Simulation summary

Calculations on decomposition of adsorbed Ru(CH<sub>3</sub>)(CO)<sub>2</sub> to adsorbed Ru(CO)<sub>2</sub> and adsorbed CH<sub>3</sub> on the Ru(0001) surface with rev-vdW-DF2 yield a length of the breaking Ru-C bond in the transition state of 2.17 Å, a ν<sub>imag</sub> of the transition state (magnitude, slab frozen) of 146 1/cm, a Q<sub>ads</sub>^TS (Bader, net) of -0.93 e and a ZPE correction to E<sub>a</sub>,fwd of -0.02 eV.